Simulation summary

We ran r²SCAN-L on Nb3Mn2Pd (space group P4/mmm, tetragonal) and found that its electronic density of states near the Fermi level (within about 0.2 eV) is 0.579 states/eV per atom. We ran HSE06+D3(BJ) on HfTiSnS6 (space group R3, rhombohedral) and found that its formation energy from the elements is -1.29 eV/atom. When Pd2CuIn (space group P4/mmm, tetragonal) is calculated with PBEsol, the formation energy from the elements is -0.41 eV/atom. When Cu2ZnGeS3Te (space group Cm, monoclinic) (+3% shear strain between [001] and [010]) is calculated with HSE06, the theoretical direct gap Eg,dir is 1.209 eV, the strain energy is 2.146 meV atom⁻¹ and the shear stress component is 1.103 GPa. We ran HISS on LaIBr2 (space group Cmc2_1, orthorhombic) (-1% uniaxial strain along [100]) and found that its theoretical direct gap Eg,dir is 4.045 eV. When RbInO2 (space group R-3m) is calculated with r²SCAN, the lowest zone-center optical phonon frequency (negative if imaginary) is 80.13 1/cm, the average high-frequency dielectric constant is 3.752, the n∞ (orientational average) is 1.937 and the birefringence Δn (ne − no) is -0.133. We ran HSEsol on Ba2AuCuAs2 (space group Amm2) and found that its electronic density of states near the Fermi level (within about 0.4 eV) is 0.077 states/eV per atom. We ran HSE06 on Ba2Zn2Al (space group Immm, orthorhombic) (on the lattice of Sr2Zn2Al) (remark: without LO-TO splitting) and found that its highest Γ-point phonon frequency is 274 1/cm. We ran PBEsol on Ta3NbMn2 (space group Fmm2, orthorhombic) and found that its V/N is 15.5 Å³ per atom. When hexagonal GeSb4Te7 (space group P-3m1) (+1.5% uniaxial strain along [11-20], other dimensions held) is calculated with rVV10, the strain energy is 1.714 meV atom⁻¹ and the longitudinal stress in uniaxial tension (+) or compression (−) is 1.088 GPa. When BeMg3Te3S (space group Cm, monoclinic) is calculated with PBEsol, the polycrystalline longitudinal sound velocity is 4.248 km/s, the transverse wave speed cT in a polycrystalline solid is 2.109 km/s and the Debye temperature ΘD from the average sound velocity is 233.6 K. When In2Al2PSb3 (space group R3m, rhombohedral) (on the lattice of In2Ga2PSb3) is calculated with HSE06, the theoretical band gap is 0.35 eV.